* antipolar orthorhombic ZrO2: r²SCAN strongest Raman line 335 cm-1, strongest Raman line percent of area 15, strongest Raman line efficiency 150 ×10⁻⁹ per cm per sr, total Raman efficiency 960 ×10⁻⁹ per cm per sr, mean electronic permittivity 5.08; vs experiment: ZrO2 (phase not stated): electronic permittivity = 4.8 (refractive index squared)
* β1-Cu3Al in Fm-3m: r²SCAN strongest Raman line 166 cm-1
* HfZrGe2O8 in I-4m2: r²SCAN strongest Raman line 387 cm-1, strongest Raman line percent of area 25, strongest Raman line efficiency 140 ×10⁻⁹ per cm per sr, total Raman efficiency 540 ×10⁻⁹ per cm per sr, mean electronic permittivity 4.08
* Rb5Li6B11O22 in C2: r²SCAN strongest Raman line 578 cm-1, strongest Raman line percent of area 6, strongest Raman line efficiency 3.3 ×10⁻⁹ per cm per sr, total Raman efficiency 53 ×10⁻⁹ per cm per sr, mean electronic permittivity 2.37
* BaGa2B2O7 in Cmcm: r²SCAN strongest Raman line 455 cm-1, strongest Raman line percent of area 33, strongest Raman line efficiency 61 ×10⁻⁹ per cm per sr, total Raman efficiency 190 ×10⁻⁹ per cm per sr, mean electronic permittivity 3.04
* TbSF in P4/nmm: r²SCAN strongest Raman line 278 cm-1, strongest Raman line percent of area 46, strongest Raman line efficiency 180 ×10⁻⁹ per cm per sr, total Raman efficiency 390 ×10⁻⁹ per cm per sr, mean electronic permittivity 5.37
* Mg2SiO4 in Cmc21: r²SCAN strongest Raman line 728 cm-1, strongest Raman line percent of area 24, strongest Raman line efficiency 6.5 ×10⁻⁹ per cm per sr, total Raman efficiency 27 ×10⁻⁹ per cm per sr, mean electronic permittivity 3.08
* Fe2VGa in Fm-3m: r²SCAN strongest Raman line 250 cm-1
* LuBi2O4Cl in P4/mmm: r²SCAN strongest Raman line 559 cm-1, strongest Raman line percent of area 36, strongest Raman line efficiency 330 ×10⁻⁹ per cm per sr, total Raman efficiency 900 ×10⁻⁹ per cm per sr, mean electronic permittivity 5.10
* CsMgPO4 in P21/c: r²SCAN strongest Raman line 1006 cm-1, strongest Raman line percent of area 28, strongest Raman line efficiency 18 ×10⁻⁹ per cm per sr, total Raman efficiency 63 ×10⁻⁹ per cm per sr, mean electronic permittivity 2.40
* GeRuSe in Pmn21: r²SCAN strongest Raman line 103 cm-1, strongest Raman line percent of area 22, strongest Raman line efficiency 10000 ×10⁻⁹ per cm per sr, total Raman efficiency 48000 ×10⁻⁹ per cm per sr, mean electronic permittivity 19.34
* Ba3P6O6N8 in P-3: r²SCAN strongest Raman line 630 cm-1, strongest Raman line percent of area 29, strongest Raman line efficiency 74 ×10⁻⁹ per cm per sr, total Raman efficiency 250 ×10⁻⁹ per cm per sr, mean electronic permittivity 3.56